We ran r2SCAN+rVV10 on BiInTe3 in P3m1, no. 156 and found that its mean atomic volume is 36.4 Å³/atom.

When LaMgNi in Pnma, no. 62 is calculated with PBE, the net magnetization is 0.00 μB per atom.